| Compound | Space group | Case | Theory | Remark | Result |
|---|---|---|---|---|---|
| Mn2GaC | P63/mmc | on the lattice of Mo2GaC | PBEsol+DMFT | - | calculated band gap Eg 0.00 eV |
| ordered In0.8Al0.2P | I-4m2 | - | GAM | - | mh* (harmonic average over directions) 0.242 m0 |
| CsKS | P4/nmm | - | PBE0 | - | calculated band gap Eg 4.16 eV |
| Sc7YSr4O16 | Pm | - | r²SCAN+D3(BJ)-ATM | - | conduction-band effective mass 0.87 m0 |
| K2RuZnC6N6 | Fm-3m | - | PBEsol+DMFT | - | calculated band gap Eg 4.50 eV |
| Al3B2P3As2 | R3m | (0001) plane strained biaxially by -0.75% | HSEsol | without LO-TO splitting | highest-frequency Γ mode without LO–TO splitting 766 cm^-1 |
| Be2GeTiP4 | I-4 | - | PBEsol | - | calculated band gap Eg 0.50 eV |
| CrNb3 | P4/mmm | - | optPBE-vdW | - | lowest zone-centre optic mode frequency (negative when imaginary) 112.3 cm^-1 |